r²SCAN+rVV10 predicts that BaAu2InS4 [I222] has a plasma frequency of 2.09 eV, a rms Fermi velocity of 3.52 ×10⁵ m/s, a resistivity times mean free path of 43.0 ×10⁻¹⁶ Ω m², a lowest plasma frequency of 1.91 eV, a highest plasma frequency of 2.25 eV and a resistivity times mean free path along best axis of 39.7 ×10⁻¹⁶ Ω m².

r2SCAN meta-GGA gives trigonal Mo$_6$Ta$_2$Ti [P$\bar{3}$1m] a plasma frequency of 6.51 eV, a rms Fermi velocity of 6.47 ×10⁵ m/s, a resistivity times mean free path of 8.22 ×10⁻¹⁶ Ω m², a lowest plasma frequency of 6.18 eV, a highest plasma frequency of 7.12 eV and a resistivity times mean free path along best axis of 6.77 ×10⁻¹⁶ Ω m².

r2SCAN meta-GGA predicts that tetragonal Ca$_2$GeSi$_3$Zn$_4$ [P$\bar{4}$m2] has a plasma frequency of 4.87 eV, a rms Fermi velocity of 9.99 ×10⁵ m/s, a resistivity times mean free path of 22.7 ×10⁻¹⁶ Ω m², a lowest plasma frequency of 1.67 eV, a highest plasma frequency of 5.85 eV and a resistivity times mean free path along best axis of 16.1 ×10⁻¹⁶ Ω m².

r2SCAN meta-GGA predicts that Sc4PdInAl2 [R-3m] has a plasma frequency of 3.20 eV, a rms Fermi velocity of 4.00 ×10⁵ m/s, a resistivity times mean free path of 20.6 ×10⁻¹⁶ Ω m², a lowest plasma frequency of 3.11 eV, a highest plasma frequency of 3.24 eV and a resistivity times mean free path along best axis of 19.8 ×10⁻¹⁶ Ω m².

r2SCAN meta-GGA gives orthorhombic AuCa$_4$CuN$_2$ [Amm2] a plasma frequency of 1.44 eV, a rms Fermi velocity of 4.19 ×10⁵ m/s, a resistivity times mean free path of 113 ×10⁻¹⁶ Ω m², a lowest plasma frequency of 0.14 eV, a highest plasma frequency of 1.79 eV and a resistivity times mean free path along best axis of 68.0 ×10⁻¹⁶ Ω m².

r2SCAN meta-GGA predicts that tetragonal Hf$_4$MoZn$_3$ [P4/mmm] has a plasma frequency of 3.53 eV, a rms Fermi velocity of 4.11 ×10⁵ m/s, a resistivity times mean free path of 17.2 ×10⁻¹⁶ Ω m², a lowest plasma frequency of 2.53 eV, a highest plasma frequency of 3.94 eV and a resistivity times mean free path along best axis of 14.3 ×10⁻¹⁶ Ω m².

r2SCAN meta-GGA predicts that orthorhombic Hf$_6$NbZr [Amm2] has a plasma frequency of 2.81 eV, a rms Fermi velocity of 2.81 ×10⁵ m/s, a resistivity times mean free path of 19.6 ×10⁻¹⁶ Ω m², a lowest plasma frequency of 2.41 eV, a highest plasma frequency of 3.10 eV and a resistivity times mean free path along best axis of 16.0 ×10⁻¹⁶ Ω m².

r2SCAN meta-GGA predicts that tetragonal CaIr$_2$Zr$_2$ [I4/mmm] has a plasma frequency of 3.80 eV, a rms Fermi velocity of 4.20 ×10⁵ m/s, a resistivity times mean free path of 15.7 ×10⁻¹⁶ Ω m², a lowest plasma frequency of 3.24 eV, a highest plasma frequency of 4.71 eV and a resistivity times mean free path along best axis of 11.0 ×10⁻¹⁶ Ω m².

r2SCAN meta-GGA predicts that hexagonal Al$_3$Cu$_2$PdY$_3$ [P$\bar{6}$2m] has a plasma frequency of 4.01 eV, a rms Fermi velocity of 3.99 ×10⁵ m/s, a resistivity times mean free path of 13.2 ×10⁻¹⁶ Ω m², a lowest plasma frequency of 3.68 eV, a highest plasma frequency of 4.59 eV and a resistivity times mean free path along best axis of 9.87 ×10⁻¹⁶ Ω m².

r2SCAN meta-GGA predicts that cubic AuCuTiZn [F$\bar{4}$3m] has a plasma frequency of 3.78 eV, a rms Fermi velocity of 4.30 ×10⁵ m/s and a resistivity times mean free path of 15.6 ×10⁻¹⁶ Ω m².

r2SCAN meta-GGA predicts that Pd4PtCu [P2/m] has a plasma frequency of 5.32 eV, a rms Fermi velocity of 3.66 ×10⁵ m/s, a resistivity times mean free path of 7.84 ×10⁻¹⁶ Ω m², a lowest plasma frequency of 4.29 eV, a highest plasma frequency of 5.87 eV and a resistivity times mean free path along best axis of 6.35 ×10⁻¹⁶ Ω m².

r²SCAN+U predicts that triclinic Ca$_7$Mn$_6$O$_{23}$SrTi$_2$ [P1] has a plasma frequency of 1.64 eV, a rms Fermi velocity of 3.95 ×10⁵ m/s, a resistivity times mean free path of 78.4 ×10⁻¹⁶ Ω m², a lowest plasma frequency of 1.35 eV, a highest plasma frequency of 1.97 eV and a resistivity times mean free path along best axis of 54.9 ×10⁻¹⁶ Ω m².

r2SCAN meta-GGA gives rhombohedral AuCoGe$_2$ [R$\bar{3}$m] a plasma frequency of 3.64 eV, a rms Fermi velocity of 4.68 ×10⁵ m/s, a resistivity times mean free path of 20.4 ×10⁻¹⁶ Ω m², a lowest plasma frequency of 1.06 eV, a highest plasma frequency of 4.39 eV and a resistivity times mean free path along best axis of 14.3 ×10⁻¹⁶ Ω m².

r2SCAN meta-GGA gives orthorhombic IrLaNi$_4$ [Cmmm] a plasma frequency of 3.77 eV, a rms Fermi velocity of 3.23 ×10⁵ m/s, a resistivity times mean free path of 12.3 ×10⁻¹⁶ Ω m², a lowest plasma frequency of 3.15 eV, a highest plasma frequency of 4.12 eV and a resistivity times mean free path along best axis of 10.4 ×10⁻¹⁶ Ω m².

r²SCAN+rVV10 predicts that tetragonal Bi$_4$Sc$_5$ [I4/m] has a plasma frequency of 1.25 eV, a rms Fermi velocity of 1.88 ×10⁵ m/s, a resistivity times mean free path of 63.2 ×10⁻¹⁶ Ω m², a lowest plasma frequency of 0.74 eV, a highest plasma frequency of 1.89 eV and a resistivity times mean free path along best axis of 29.2 ×10⁻¹⁶ Ω m².

r2SCAN meta-GGA predicts that monoclinic As$_2$PSY$_4$ [P2/m] has a plasma frequency of 3.98 eV, a rms Fermi velocity of 8.31 ×10⁵ m/s, a resistivity times mean free path of 25.9 ×10⁻¹⁶ Ω m², a lowest plasma frequency of 3.96 eV, a highest plasma frequency of 4.01 eV and a resistivity times mean free path along best axis of 25.6 ×10⁻¹⁶ Ω m².

r2SCAN meta-GGA gives TbCoC2 [Amm2] a plasma frequency of 2.17 eV, a rms Fermi velocity of 2.58 ×10⁵ m/s, a resistivity times mean free path of 28.8 ×10⁻¹⁶ Ω m², a lowest plasma frequency of 2.06 eV, a highest plasma frequency of 2.34 eV and a resistivity times mean free path along best axis of 22.8 ×10⁻¹⁶ Ω m².

r2SCAN meta-GGA predicts that Fe5Co2Ni3 [C2/m] has a plasma frequency of 6.15 eV, a rms Fermi velocity of 5.40 ×10⁵ m/s, a resistivity times mean free path of 10.8 ×10⁻¹⁶ Ω m², a lowest plasma frequency of 5.98 eV, a highest plasma frequency of 6.29 eV and a resistivity times mean free path along best axis of 9.42 ×10⁻¹⁶ Ω m².

r2SCAN meta-GGA predicts that orthorhombic GePtTb [Pnma] has a plasma frequency of 3.99 eV, a rms Fermi velocity of 5.35 ×10⁵ m/s, a resistivity times mean free path of 17.6 ×10⁻¹⁶ Ω m², a lowest plasma frequency of 3.46 eV, a highest plasma frequency of 4.82 eV and a resistivity times mean free path along best axis of 12.0 ×10⁻¹⁶ Ω m².

r2SCAN meta-GGA gives LaZn2Ga [Amm2] a plasma frequency of 2.57 eV, a rms Fermi velocity of 3.83 ×10⁵ m/s, a resistivity times mean free path of 33.1 ×10⁻¹⁶ Ω m², a lowest plasma frequency of 2.45 eV, a highest plasma frequency of 2.69 eV and a resistivity times mean free path along best axis of 30.3 ×10⁻¹⁶ Ω m².

r2SCAN meta-GGA gives rhombohedral BaGe$_2$Mg$_2$Zn$_2$ [R$\bar{3}$m] a plasma frequency of 3.62 eV, a rms Fermi velocity of 6.88 ×10⁵ m/s, a resistivity times mean free path of 28.7 ×10⁻¹⁶ Ω m², a lowest plasma frequency of 2.78 eV, a highest plasma frequency of 3.97 eV and a resistivity times mean free path along best axis of 24.8 ×10⁻¹⁶ Ω m².

r2SCAN meta-GGA gives monoclinic Ag$_2$Ca$_8$Pt [C2/m] a plasma frequency of 3.05 eV, a rms Fermi velocity of 3.67 ×10⁵ m/s, a resistivity times mean free path of 21.2 ×10⁻¹⁶ Ω m², a lowest plasma frequency of 2.96 eV, a highest plasma frequency of 3.15 eV and a resistivity times mean free path along best axis of 20.3 ×10⁻¹⁶ Ω m².

r2SCAN meta-GGA gives FeRu3Ga2 [P4/mmm] a plasma frequency of 4.02 eV, a rms Fermi velocity of 3.23 ×10⁵ m/s, a resistivity times mean free path of 12.1 ×10⁻¹⁶ Ω m², a lowest plasma frequency of 3.27 eV, a highest plasma frequency of 4.35 eV and a resistivity times mean free path along best axis of 10.7 ×10⁻¹⁶ Ω m².

r2SCAN meta-GGA predicts that orthorhombic MnPtZn [Imm2] has a plasma frequency of 3.67 eV, a rms Fermi velocity of 4.59 ×10⁵ m/s, a resistivity times mean free path of 17.9 ×10⁻¹⁶ Ω m², a lowest plasma frequency of 2.03 eV, a highest plasma frequency of 4.64 eV and a resistivity times mean free path along best axis of 12.0 ×10⁻¹⁶ Ω m².

r2SCAN meta-GGA gives orthorhombic Co$_5$TaTi$_6$ [Immm] a plasma frequency of 2.80 eV, a rms Fermi velocity of 2.72 ×10⁵ m/s, a resistivity times mean free path of 18.5 ×10⁻¹⁶ Ω m², a lowest plasma frequency of 2.56 eV, a highest plasma frequency of 2.93 eV and a resistivity times mean free path along best axis of 17.1 ×10⁻¹⁶ Ω m².

r2SCAN meta-GGA predicts that tetragonal Au$_5$LaZn [I$\bar{4}$m2] has a plasma frequency of 4.11 eV, a rms Fermi velocity of 5.91 ×10⁵ m/s, a resistivity times mean free path of 17.9 ×10⁻¹⁶ Ω m², a lowest plasma frequency of 4.11 eV, a highest plasma frequency of 4.12 eV and a resistivity times mean free path along best axis of 17.0 ×10⁻¹⁶ Ω m².

r2SCAN meta-GGA predicts that monoclinic Hf$_3$Pd$_7$ [C2/m] has a plasma frequency of 2.57 eV, a rms Fermi velocity of 2.82 ×10⁵ m/s, a resistivity times mean free path of 26.3 ×10⁻¹⁶ Ω m², a lowest plasma frequency of 1.38 eV, a highest plasma frequency of 3.17 eV and a resistivity times mean free path along best axis of 18.4 ×10⁻¹⁶ Ω m².

r2SCAN meta-GGA predicts that monoclinic Au$_8$GeSb$_2$ [C2/m] has a plasma frequency of 5.32 eV, a rms Fermi velocity of 8.55 ×10⁵ m/s, a resistivity times mean free path of 15.5 ×10⁻¹⁶ Ω m², a lowest plasma frequency of 4.40 eV, a highest plasma frequency of 6.09 eV and a resistivity times mean free path along best axis of 12.4 ×10⁻¹⁶ Ω m².

r2SCAN meta-GGA gives orthorhombic PtYb [Pnma] a plasma frequency of 1.64 eV, a rms Fermi velocity of 0.90 ×10⁵ m/s, a resistivity times mean free path of 26.6 ×10⁻¹⁶ Ω m², a lowest plasma frequency of 1.30 eV, a highest plasma frequency of 1.89 eV and a resistivity times mean free path along best axis of 22.1 ×10⁻¹⁶ Ω m².

r2SCAN meta-GGA predicts that orthorhombic Al$_2$CuHf [Cmcm] has a plasma frequency of 3.44 eV, a rms Fermi velocity of 3.39 ×10⁵ m/s, a resistivity times mean free path of 15.8 ×10⁻¹⁶ Ω m², a lowest plasma frequency of 3.16 eV, a highest plasma frequency of 3.60 eV and a resistivity times mean free path along best axis of 13.3 ×10⁻¹⁶ Ω m².

r2SCAN meta-GGA predicts that orthorhombic ordered RhGe$_{0.5}$Si$_{0.5}$ [Pmn2$_1$] has a plasma frequency of 2.96 eV, a rms Fermi velocity of 3.59 ×10⁵ m/s, a resistivity times mean free path of 21.7 ×10⁻¹⁶ Ω m², a lowest plasma frequency of 1.52 eV, a highest plasma frequency of 4.19 eV and a resistivity times mean free path along best axis of 11.5 ×10⁻¹⁶ Ω m².

r2SCAN meta-GGA predicts that orthorhombic Fe$_3$Pd$_{13}$ [Amm2] has a plasma frequency of 4.91 eV, a rms Fermi velocity of 4.68 ×10⁵ m/s, a resistivity times mean free path of 12.2 ×10⁻¹⁶ Ω m², a lowest plasma frequency of 4.68 eV, a highest plasma frequency of 5.10 eV and a resistivity times mean free path along best axis of 11.0 ×10⁻¹⁶ Ω m².